DFT (r2SCAN) gives VHfO4 in Cmmm a length of lattice vector a of 6.498 Å, a unit-cell edge length b of 6.607 Å, a lattice parameter c of 3.123 Å, a ρ_calc of 7.267 g/cm³, a mean nearest-neighbour (NN) spacing of 1.952 Å and a closest atom–atom distance of 1.889 Å.
DFT (LDA) gives a sheet of WMoAs2I2 in Pm (1 layer) (remark: doubtful) a work function of 3.39 eV.
rev-vdW-DF2 gives BN in P-6m2 a length of lattice vector a of 2.511 Å. Experimentally, it has a = 2.504, c = 6.674 Å (α-BN, graphite type).
vdW-DF gives Al3ZnC3 in R3m a mean density of states in a window of roughly ±0.2 eV centred on EF of 0.477 states/eV per atom.
optB86b-vdW gives the (001) surface of ε-CoSi (6.6 Å film) (remark: doubtful: it includes the strain energy of another functional's geometry) a surface energy γ of 2.25 J m-2.
DFT (PBEsol) gives Mg4Ge2SnSiN8 in P1 (remark: doubtful: it includes the strain energy of another functional's geometry) an E_form of -0.79 eV atom⁻¹.
WC gives a neutral O interstitial (O_i) in GaAs in P3m1 (36-atom cell, Ga-rich) (remark: doubtful: it includes the strain energy of another functional's geometry) an E_f of -0.63 eV.
DFT (PBEsol) predicts that Ge4CoSi11 in Cm (close pair) has a shortest Co···Co pair distance d_min of 2.093 Å.
CHGNet 0.3.0 (machine-learned potential) gives the (010) surface of TiWO4 in Cmmm (13.7 Å film) a surface energy γ of 0.47 J m-2.
DFT (PBE) predicts that a neutral As vacancy (site 3 of 3) in Al4As3Sb in P3m1 (32-atom cell) has a theoretical E_LUMO − E_HOMO of 0.000 eV.
PBE+D3(BJ) gives a sheet of In2SeS in P63mc (2 layers) a mean nearest-neighbour (NN) spacing of 2.596 Å, a thickness between the outermost atoms of 13.53 Å and a mean interlayer distance of 8.249 Å.
DFT (PBE) predicts that the (110) surface of white tin (Sn) (6.2 Å film) has a work function of 4.10 eV. In the lab, Sn (β (white tin), I41/amd) shows a work function of 4.3 eV (photoelectric).